Simulation summary

With RPBE//rev-vdW-DF2, we obtain for the formation of Zn(C2H5)* and hfac* from Zn(C2H5)(hfac)* on the Ru(0001) substrate (hfac: hexafluoroacetylacetonate) (remark: this method puts whole depositions too far uphill) a ΔrE for separately adsorbed species of -0.39 eV.

With r²SCAN, we obtain for an O atom (bonded to 1 In, 1 Ga and 1 Zn; 3.58 Å from the defect) at interstitial H (charge -1; as a hydroxyl; nearest metals Ga at 2.4 Å, Zn at 2.8 Å, In at 2.9 Å, Ga at 3.0 Å and Ga at 3.2 Å) in underdense amorphous InGaZnO4 of density 5.24 g/cm³ (remark: not checked against measurements; a learned potential made the glass; it may ionize in a larger cell; metals trap two of the electrons, and in HSE06 such forms are almost never as stable as charge +1; includes a lasting rearrangement of the glass; without the cell's charged background, about 0.2 eV higher per unit of positive charge; with the core hole its sign may differ) an initial-state O 1s core-level binding energy shift relative to the O average in the defect-free film of -0.23 eV and an initial-state contribution to the O 1s binding energy shift, referenced to the same atom with no defect present of -0.06 eV.

With r²SCAN+rVV10, we obtain for the reaction Hf-O-H* + HfCl4 → Hf-O-HfCl3* + HCl (next cycle's ligand exchange; following O-H* + HfCl4 → O-HfCl3* + HCl and then O-HfCl3* + H2O → O-HfCl2(OH)* + HCl and then O-HfCl2(OH)* + H2O → O-HfCl(OH)2* + HCl and then O-HfCl(OH)2* + H2O → O-Hf(OH)3* + HCl; the grafted Hf is bonded to one O and one OH of the surface) on α-cristobalite SiO2(101) with 4.9 single silanols per nm² (1.63 nm² cell) a transition-state interatomic distance of the H–Cl bond made in the reaction of 1.33 Å, a transition-state interatomic distance of the Hf–O bond made in the reaction of 2.02 Å, a TS bond length of the O–H bond that is cleaved of 1.76 Å, a TS bond length of the Hf–Cl bond that is cleaved of 2.75 Å and a lower bound on ν_imag at the transition state of 185 1/cm.

With rev-vdW-DF2//r²SCAN+rVV10, we obtain for WF6 adsorbed on the amorphous Al2O3 surface carrying 7.2 OH per square nanometre (non-dissociative adsorption, θ = 0.90 nm⁻²) (remark: not checked against measurements; one small patch, and a learned potential made the glass; the surface is metastable, as it has a lower form; a bond of the surface opens) an electronic adsorption energy ΔE_ads, exothermic negative of -1.01 eV.

With ωB97M-V//ωB97X-D3(BJ), we obtain for gaseous RuBr4 (name: ruthenium tetrabromide) a ground state multiplicity M of 1.

With PBEsol ΔSCF on r²SCAN+rVV10 geometries, we obtain for a Si atom (in C3H9Si; bonded to 3 C, and to Si of the surface) of the adsorbed product of the step Si-H* + SiMe3(NMe2) → Si-SiMe3* + HNMe2 on Si(100)-(2×1) with the dangling bond of every dimer atom saturated by one H (adsorbate coverage of 0.85 per nm²) (remark: not checked against measurements; the product may have lower forms) a chemical shift of the silicon 2p3/2 binding energy relative to Si with one N and 3 C neighbours in N,N-dimethyltrimethylsilylamine vapour of -1.33 eV.

With r²SCAN+rVV10, we obtain for the band of the wag of NH2 bonded to two Si (one mode per cell) at the reacting site after the step N-H* + MoF6 → N-MoF5* + HF on β-Si3N4(0001) with NH2 and NH coverages of 6.0 and 6.0 nm⁻² (1.5 nm² supercell) (remark: such values missed their lab check in r2SCAN+rVV10; the product may have lower forms) a harmonic frequency of 1260 1/cm and a harmonic frequency with H replaced by D of 973 1/cm.

Calculations on gaseous NbF3 with PBE0-D3(BJ) (remark: a ground state's spin is unsure) yield an energy of the broken-symmetry singlet relative to the triplet of 15.4 kJ/mol.

With ωB97X-D3(BJ), we obtain for gaseous MoO(CH3O)(OH)Cl2 an electric dipole moment of 2.84 D.

Calculations on the aqueous cleavage of the Si-C bond of Si(OH)3-CH2SiH3 (a cluster model of SiC or SiCO) by HF (3 further explicit waters, etchant at 1 mol/L, dissociative path) with PBE0-D3(BJ)/SMD//B3LYP-D4 (remark: this method missed its lab check) yield an overall free-energy barrier ΔG‡ (25 °C, largest climb from the reactants or any earlier minimum) of 148.8 kJ/mol and a decadic logarithm of the Eyring–Polanyi rate per bond in s⁻¹ at 25 °C with etchant at 1 mol dm⁻³ of -13.3.

With r²SCAN on r²SCAN+rVV10 geometries, we obtain for reacted H2S (split into S (on Rh) and 2 × H (on Rh)) on bare Rh(111) (coverage 1.01 per nm²) (remark: other products may be lower) a work function with the adsorbate present of 5.20 eV.

With PBE0-D3(BJ)//ωB97X-D3(BJ), we obtain for the silylation channel of the gas-phase Zn(CH3)2 + SiH4 reaction leading to Zn(SiH3)(CH3) + CH4 (remark: not checked against measurements) an enthalpy of activation at 298 K (singlet pathway, from separated reactants) of 158.3 kJ/mol.